DFT results

According to r2SCAN meta-GGA, Y2Ba2O5 (C2/m, no. 12) has a G-modulus of 44.1 GPa, a modulus of elasticity of 116 GPa, a Poisson's coefficient ν of 0.32, a ρ of 5.66 g/cm³, a modulus of hydrostatic compression of 106 GPa and an A^U of 0.88.
According to r2SCAN meta-GGA, W2AlGe3 (P4mm) has a G-modulus of 142 GPa, a modulus of elasticity of 341 GPa, a Poisson's coefficient ν of 0.20, a ρ of 11.3 g/cm³, a modulus of hydrostatic compression of 190 GPa and an A^U of 0.70.